Computed values

DD-PBE0 on HSE06 geometries predicts that Ge substituting for Al next to Ge substituting for Al in sapphire (aluminum(III) oxide) (charge +1, spin 1/2, about C3 symmetry, nucleus: Ge with 3 O at 1.89 Å, part of the defect and with the most spin) (remark: this charge is never the stable one) has a C_Q(⁷³Ge) of -21.2 MHz and a site spin magnetisation (Voronoi-cell integration) of 0.411 electrons.
r²SCAN+rVV10 predicts that Hf0.5Zr0.5O2 in space group Pca2₁ (No. 29) ((101) film at -1% biaxial strain, one quasi-random Hf16Zr16O64 cell, uniform polarization reversal with the polar and spacer layers swapping roles) (remark: not checked against measurements) has a barrier height for polarization switching of 62.7 meV per formula unit, a P_sp (half the switching charge along c) of 56.1 μC/cm2 and an out-of-plane component of the spontaneous polarization (P_s) of 40.8 μC/cm2.
rev-vdW-DF2//r²SCAN+rVV10 predicts that the reaction BH2* → BH* + H* (decomposition of an adsorbed fragment; the group's H moves to a surface Ge atom that is three or more bonds from its site, and its B atom bonds to a surface Ge atom that is two bonds from its site) at the two atoms of one dimer (Ge-BH2 and Ge-H) on otherwise bare Ge(001)-(2×1) strained −1.5% in plane (2.48 nm² cell) (remark: r2SCAN+rVV10 missed its lab check on barriers; a state with two lone dangling bonds may have a lower, spin-polarized form; the surface rearranged as it relaxed) has a reverse reaction barrier of 0.99 eV.
r²SCAN+rVV10 predicts that a stack of 6 WSe2 monolayers in AbA BcB CaC BcB CaC AbA order (sites lettered from the bottom, anions in capitals) (remark: not checked against measurements) has a VBM weight on layer 6 from the bottom of 8 %, a CBM at 0.56 of Γ→K vs. vacuum (top surface) of -3.900 eV, a projected weight of the lowest-energy conduction band state on layer 1 from the bottom of 12 %, a projected weight of the lowest-energy conduction band state on layer 2 from the bottom of 24 %, a projected weight of the lowest-energy conduction band state on layer 3 from the bottom of 24 % and a projected weight of the lowest-energy conduction band state on layer 4 from the bottom of 26 %.
DD-RSH-CAM predicts that Co substituting for La in hexagonal lanthanum sesquioxide (remark: less sure for a partly filled d or f shell; r2SCAN misplaces the host's 4f levels; the host's gap may be too wide; this method missed its lab check) has a charge-state transition level (3+/0) referenced to the VBM of 1.74 eV, a charge-state transition level (3+/0) under the CBM of 4.49 eV, a charge-state transition level (0/-) referenced to the VBM of 2.70 eV, a charge-state transition level (0/-) under the CBM of 3.53 eV, a charge-state transition level (-/4-) referenced to the VBM of 5.69 eV and a charge-state transition level (-/4-) under the CBM of 0.54 eV.
HSE06 on r²SCAN geometries predicts that a single interstitial W atom in a-LaAlO3 (charge +4, Fermi level at mid-gap, mean over cells' lowest sites) (remark: not checked against measurements; a learned potential made the glass) has a solution energy relative to a free tungsten atom of -6.59 eV.
DFT-r2SCAN gives As substituting for Ga in zinc-blende gallium monophosphide (F-43m) (net spin 1 μB at charge +1 and 0 μB at charge 0) (remark: such values missed their lab check) a 0 K emission peak width (FWHM) for capture of a CBM electron by the +1 charge state of 0.17 eV and a PL band width W(0 K) for hole capture by the 0 state of 0.16 eV.
PBEsol on rescaled r²SCAN geometries predicts that the substitutional Ti-S pair (both on Ru sites) in elemental ruthenium (P63/mmc) (96-site supercell, 3.26 Å apart, on lattice sites 3.79 Å apart, sharing 4 host neighbours) (remark: the same calculation in r2SCAN missed its lab check on indium's pairs in Cu and Ag; may not be converged with the k-mesh) has a pair binding energy (positive when binding is favorable) of 0.015 eV.
ωB97M-V/SMD//B3LYP-D4 gives the aqueous oxidation of the Si-Si bond of Si(SiH3)(OH)2-SiH3 (a cluster model of silicon) by HOCl (3 further explicit waters, etchant at 1 mol/L, one-step oxidation) (remark: this method missed its lab check; only the oxidant's O transfer was searched, and its Cl transfer may be much faster) a ΔE‡_elec(gas) contribution to ΔG‡ (25 °C) of 51.4 kJ mol⁻¹, a continuum solvation correction ΔΔG_solv to the free-energy barrier at 25 °C of -35.1 kJ mol⁻¹, a zero-point component ΔE_ZPE of the Gibbs activation energy at 25 °C of 0.5 kJ mol⁻¹, a thermal contribution to the activation enthalpy (excluding zero-point energy) at 25 °C of -3.0 kJ mol⁻¹ and a contribution of the entropy of activation to ΔG‡ at 25 °C (−TΔS‡) of 60.1 kJ mol⁻¹.
PBEsol on r²SCAN+rVV10 geometries gives scandium- and phosphorus-doped TiO2 anatase (1 Sc and 1 P in place of titanium in 16 formula units) (lowest arrangement found, stress-free, space group P1, the ideal anatase cell's axes a ≤ b) (remark: not checked against measurements) an average Born effective charge of P along the a axis of 3.77 e, an average Born dynamical charge of P along b of 4.90 e, an average Born effective charge of P along the c axis of 4.60 e, an average Born effective charge of O along the a axis of -3.18 e, an average Born dynamical charge of O along b of -2.93 e and an average Born effective charge of O along the c axis of -2.64 e.
DFT-r2SCAN gives Ta substituting for Hf next to Al substituting for Zr in ordered Hf0.5Zr0.5O2 (Pc) (an ordered alloy, in its lowest form at each charge) (remark: not checked against measurements) a minimum eigenvalue of the elastic dipole tensor P(q = -2), electron chemical potential at the VBM (positive for a defect that expands the host) of -4.9 eV, an intermediate principal component of the defect elastic dipole in charge state -2, Fermi energy at the valence-band maximum, positive for a defect that expands the host of 0.2 eV and a maximum eigenvalue of the elastic dipole tensor P_ij for q = -2 and E_F = E_VBM (positive = expansive) of 9.7 eV.
optB88-vdW//rev-vdW-DF2 predicts that the reaction Hf(NH3)Cp2Cl2* → HfCp2Cl2* + NH3* on Hf/N-terminated HfN(100) (remark: the same calculation in rev-vdW-DF2 missed its lab check; only an estimate, as no saddle converged) has an energy barrier for the surface reaction from the adsorbed initial state of 0.12 eV.
PW6B95-D3(BJ)//ωB97X-D3(BJ) predicts that the reactant complex of the gas-phase oxidative addition CoCl2 + HI → CoHCl2I (quartet) (remark: not checked against measurements) has a 298 K enthalpy referenced to the isolated reactants of -39.7 kJ mol⁻¹.
DFT-r2SCAN predicts that polar o-HfO2 with 6.25% of the cations replaced by Sc and 1.56% of the O sites left vacant as compensation ((111) film at -2% biaxial strain, one quasi-random Hf30Sc2O63 cell, uniform polarization reversal with the polar and spacer layers swapping roles) (remark: not checked against measurements) has a barrier height for polarization switching of 63.9 meV per formula unit, an energy difference between the reversed and initial states at fixed dopant positions of 16.0 meV per formula unit and a P_sp (half the switching charge along c) of 53.2 μC/cm2.
r²SCAN + transition-state theory gives interstitial H in amorphous In-Ga-Zn oxide (In:Ga:Zn = 3:1:1) (168-atom sample no. 7) (remark: a learned potential made the glass; not checked against measurements) a H/D isotope effect on diffusivity (D_H/D_D) at 100 °C of 1.5, a H/D isotope effect on diffusivity (D_H/D_D) at 200 °C of 1.5, a H/D isotope effect on diffusivity (D_H/D_D) at 300 °C of 1.5 and a H/D isotope effect on diffusivity (D_H/D_D) at 400 °C of 1.4.
r²SCAN+rVV10//rev-vdW-DF2 gives the SiH3Cl* → SiH3* + Cl* step on CsCl-type RuSi(110) with Ru/Si termination and a PF3 precoverage of 3.1 nm⁻² (0.97 nm² cell) (remark: the same calculation in rev-vdW-DF2 missed its lab check on clean surfaces' barriers; it may split as it lands; the barrier may be too high, as the path starts above the reactants' lowest state) an energy barrier for the surface reaction from the adsorbed initial state of 0.83 eV.